With PBEsol, we obtain for a gallium-for-silicon substitution (12-fold site) in C49-titanium disilicide (12.5% Ga doping) a DOS near E$_{F}$ (about ±0.4 eV) of 0.278 states/eV per atom. Calculations on the (11$\bar{2}$0) face of aluminium monoxycarbide (Al$_{2}$CO) (P$\bar{6}$m2) (6.9 Å thick) with r2SCAN+rVV10 (remark: doubtful: it includes the strain energy of another functional's geometry) yield a surface energy γ of 1.5 J m⁻².